orthorhombic TcCo in Pmma, orthorhombic
functional: DFT (r2SCAN)
mass per unit volume: 10.59 g/cc
E_coh per atom: 5.45 eV atom⁻¹
density of states at the Fermi level: 0.685 per eV per atom

MgFe2PdO6 in R3
functional: r2SCAN+U
mass per unit volume: 5.44 g/cc
E_hull (compound itself excluded from the hull): 32 meV atom⁻¹

RbAlTe2 in I4/mcm
functional: r2SCAN+rVV10
mass per unit volume: 4.53 g/cc
E_hull (compound itself excluded from the hull): -86 meV atom⁻¹
E_coh per atom: 3.36 eV atom⁻¹

tetragonal TlAuSe₂ in I4̄2d, tetragonal
functional: r2SCAN+rVV10
mass per unit volume: 8.17 g/cc
E_hull (compound itself excluded from the hull): 164 meV atom⁻¹
E_coh per atom: 2.97 eV atom⁻¹
density of states at the Fermi level: 0.05 per eV per atom